1. ZnSc4N3 (P63/mmc), (10-10) surface: DFT-r2SCAN work function Φ 2.9 eV
2. B19 WIr(100) surface: DFT-r2SCAN work function Φ 5.0 eV
3. Al1 Ca3 O1(211) surface (Pm$\bar{3}$m): DFT-PBEsol work function Φ 2.8 eV
4. Nb3Sb2Te5 (I-43m), (100) surface: r2SCAN+rVV10 work function Φ 4.8 eV
5. V2C (Pnma), (211) surface: DFT-r2SCAN work function Φ 4.6 eV
6. Ti2 Zr1(30$\bar{3}$1) surface (P6/mmm): DFT-r2SCAN work function Φ 3.2 eV
7. Ni2 O7 Sc1 Y1(010) surface (Imma), no spin: r2SCAN+U work function Φ 3.8 eV
8. Ga2 Ni1(331) surface (Fm$\bar{3}$m), no spin: DFT-PBEsol work function Φ 4.6 eV